According to r2SCAN+rVV10 with HSE06 band edges, an As monovacancy in MgHgSn2As4 (space group I-4) (in the growth that favours it most) (remark: further charges may be stable) has an E_f(q = +1, E_F = E_VBM) of 1.67 eV, an E_f(q = 0, E_F = E_VBM) of 1.65 eV and an E_f(q = -1, E_F = E_VBM) of 2.10 eV.

According to r2SCAN, the (001) surface plane of BaGeO3 (space group P2_12_12_1) (O-terminated, with Ba beneath) has an outward relaxation of surface O atoms relative to the slab center of -0.12 Å.

According to r2SCAN, the (013) surface plane of kukharenkoite-(La) (Ba2La(CO3)3F) (F-terminated, with 4 O beneath, from the bulk band edges) has an EA of 1.47 eV.

According to HSE06, O-site N in SrSeO3 (space group P2_1/m) (site 2e at 0.83 0.25 0.89) has an E(+1/0) - E_VBM of 1.81 eV, a donor ionization energy (+1/0) of 3.34 eV, an acceptor ionization energy (0/-1) of 2.10 eV and an E_CBM - E(0/-1) of 3.05 eV.

According to r2SCAN, double perovskite La2MgPtO6 has a ΔH_f of -2.75 eV per atom.

At the r2SCAN level, the (010) surface of Cu2InSeS2 (space group Cc) (ending in CuS over InSe) shows an outward relaxation of surface S atoms relative to the slab center of 0.14 Å and an outward relaxation of surface Cu atoms relative to the slab center of -0.58 Å.

According to DD-RSH-CAM, an O monovacancy in KErO2 (space group R-3m) (remark: further charges may be stable; 4f levels left out) has an E(+2/+1) - E_VBM of 3.77 eV, an E_CBM - E(+2/+1) of 3.57 eV, an E(+1/0) - E_VBM of 5.36 eV and a donor ionization energy (+1/0) of 1.98 eV.

At the r2SCAN level, the (11-20) surface of Mg2Pd3Sn (space group P-3m1) (ending in Mg2Pd3Sn over Mg2Pd3Sn) shows an outward relaxation of surface Mg atoms relative to the slab center of 0.05 Å, an outward relaxation of surface Pd atoms relative to the slab center of -0.17 Å and an outward relaxation of surface Sn atoms relative to the slab center of 0.14 Å.

According to r2SCAN, the (10-10) surface plane of Fe6Ge2B (space group P-62m) (Fe-terminated, with Ge beneath) has an average surface stress (f_xx + f_yy)/2 (positive in tension) of 2.4 N/m.

At the HSE06 level, the (10-11) surface plane of KLaFe(CN)6 (space group P-31c) (terminated by a half-occupied layer of FeN2, with K beneath, from the bulk band edges) shows an EA of 1.46 eV.

At the r2SCAN with HSE06 band edges level, interstitial Co in diamond cubic Si (space group Fd-3m) (in the growth that favours it most) shows a formation energy with the Fermi level at midgap of 2.48 eV.

At the r2SCAN level, the (100) surface of half-Heusler TiRhSb (space group F-43m) (ending in half a plane of Rh over TiSb) shows an outward relaxation of surface Rh atoms relative to the slab center of -0.36 Å.

According to r2SCAN+rVV10 with HSE06 band edges, Se-site F in kesterite AgCuZnSnSe4 (in the growth that favours it most) has an E_f(q = +1, E_F = E_VBM) of 0.96 eV and an E_f(q = -1, E_F = E_VBM) of 1.90 eV.

At the HSE06 level, the (0001) surface of CoMnO3 (space group R-3) (ending in Co over 3 O, from the bulk band edges) shows an ionization potential (IP) of 5.66 eV.

At the HSE06 level, a S monovacancy in β-GeS2 (space group P2_1/c) (site 4e at 0.33 0.03 0.8) shows an E(+2/0) - E_VBM of 0.63 eV, an E_CBM - E(+2/0) of 2.84 eV, an acceptor ionization energy (0/-1) of 2.89 eV, an E_CBM - E(0/-1) of 0.58 eV, an E(-1/-2) - E_VBM of 3.00 eV and an E_CBM - E(-1/-2) of 0.47 eV.

According to r2SCAN+rVV10 with HSE06 band edges, Au-site K in Au2(SeO3)2(SeO4) (space group Cmc2_1) (remark: further charges may be stable) has a N_unpaired (q = +1) of 1, a N_unpaired (q = -1) of 1 and a N_unpaired (q = -2) of 0.00.

According to r2SCAN+U, the (10-1) surface plane of NiP4O11 (space group P2_1/c) (terminated by a half-occupied layer of O, with a half-occupied layer of O, PO, P, PO, a half-occupied layer of O, 2 O, a half-occupied layer of O, 2 O, O, P, Ni, Ni, P, O, 2 O, 2 O, 2 O, 2 O, PO, P, PO, PO, P, PO, 2 O, 2 O, 2 O and 2 O beneath, from the bulk band edges) has an EA of 4.18 eV.

At the r2SCAN level, a neutral P monovacancy in LaNiP (space group P6_3/mmc) (P-rich) shows an E_form of 4.50 eV.

At the r2SCAN level, a neutral C vacancy in Si2(CN2)N2 (space group Aea2) (C-rich) shows an E_form of 4.26 eV.

At the DD-RSH-CAM level, the H interstitial in SrMg2Bi2 (space group P-3m1) shows an E(+1/-1) - E_VBM of 0.27 eV and an E_CBM - E(+1/-1) of 1.00 eV.

According to r2SCAN with HSE06 band edges, a Ga antisite on the Zn site in Zn2GaO2N (space group Cmc2_1) (in equilibrium with the phases into which the crystal would decompose) has an E_f(q = +1, E_F = E_VBM) of -2.16 eV and an E_f(q = 0, E_F = E_VBM) of 0.45 eV.

At the HSE06 level, a defect pair of Zr-site Mg and Zr-site Nb in monoclinic ZrO2 (remark: shallow levels aren't counted) shows a most negative thermodynamically stable charge state of -3 e.

According to r2SCAN, the (10-10) surface plane of Hf2S (space group P-3m1) (terminated by a half-occupied layer of S, with Hf beneath) has a surface energy σ of 1.88 J/m2.

At the r2SCAN+rVV10 with HSE06 band edges level, a F monovacancy in SrBiS2F (space group P4/nmm) (in the growth that favours it most) (remark: By its imaginary polar vibration the perfect crystal would distort at 0 K, and these numbers are for the undistorted form) shows an E_f(q = +1, E_F = E_VBM) of -0.68 eV and an E_f(q = 0, E_F = E_VBM) of 0.54 eV.

At the r2SCAN level, a random alloy of LuP0.5V0.5O4 (space group I4_1/amd) shows a ⟨d_NN(V–O)⟩ of 1.70 Å and a ⟨d_NN(P–O)⟩ of 1.54 Å.

According to r2SCAN+rVV10, CdNpCl6 (space group C2/m) has a hull distance of 27 meV per atom, an energy of cohesion of 3.64 eV per atom, a density of 4.25 g/cm³ and an E_form (SOC) of -1.871 eV per atom.

According to r2SCAN+rVV10 with HSE06 band edges, a Nb monovacancy in NbS4 (space group C2/c) (remark: further charges may be stable; From another starting structure this defect rearranged the whole cell, so a lower form exists, its energies are upper limits, and its levels may be wrong) has a N_unpaired (q = 0) of 1, a N_unpaired (q = -1) of 2 and a N_unpaired (q = -2) of 1.

At the HSE06 level, the (110) surface plane of MgGa2SiN4 (space group I-42m) (N-terminated, with 2 Ga beneath, from the bulk band edges) shows an ionization potential (IP) of 7.02 eV.

At the r2SCAN+U level, the (011) surface plane of BiCo2BP2O10 (space group P2_1/m) (O-terminated, with O, O and P beneath, from the bulk band edges) shows an EA of 4.63 eV.

According to r2SCAN, the (110) surface plane of MgRu2O6 (space group P4_2/mnm) (terminated by 2 O, with O beneath) has a local magnetic moment of the topmost Ru atoms of 1.09 μ_B.

At the HSE06 level, the (010) surface plane of Zn2AsPO7 (space group Cm) (Zn-terminated, with O beneath, from the bulk band edges) shows an EA of 3.18 eV.

At the HSE06 level, a defect pair of O-site N and an Al monovacancy in rhombohedral LaAlO3 (space group R-3c) shows a pairing energy for N_O⁺³ + V_Al⁻² → (N_O–V_Al)⁺¹ (energy cost of separating the pair) of 5.37 eV, a pairing energy for N_O⁰ + V_Al⁻³ → (N_O–V_Al)⁻³ (energy cost of separating the pair) of -0.10 eV and a pairing energy for N_O⁻¹ + V_Al⁻³ → (N_O–V_Al)⁻⁴ (energy cost of separating the pair) of -0.99 eV.